Computed values

tetragonal platinum monosulfide (-1.5% (100) biaxial strain) was studied in DFT-r2SCAN, where its calculated band gap equals 0.73 eV. Measurements on PtS (tetragonal, B17, P42/mmc) find a band gap of 0.64 eV (polycrystal, thermal gap, p-type).

Within HSE12, ordered Cs<sub>0.5</sub>K<sub>0.5</sub>Br (R-3m) is found to have a calculated band gap of 5.77 eV.

ReTiMoS<sub>6</sub> (P3m1) was studied in DFT-PBEsol, where its calculated band gap equals 0.00 eV.

Within N12, YCuOSe (P4/nmm) (at p = 5 GPa) is found to have a calculated band gap of 1.65 eV. As measured, YCuOSe (P4/nmm) at ambient pressure has an optical gap of 2.58 eV (polycrystal, bulk sample).

B<sub>2</sub>NP (Pmn2<sub>1</sub>) was studied in DFT-r2SCAN, where its calculated band gap equals 0.56 eV.

Within vdW-DF2, NbW3 (Immm) is found to have a calculated band gap of 0.00 eV.

Within DD-RSH-CAM, Mg<sub>2</sub>SrS<sub>3</sub> (P-3m1) is found to have a calculated band gap of 3.96 eV.

Y<sub>2</sub>NiMg (P4/mmm) was studied in DFT-HSE06, where its calculated band gap equals 0.00 eV.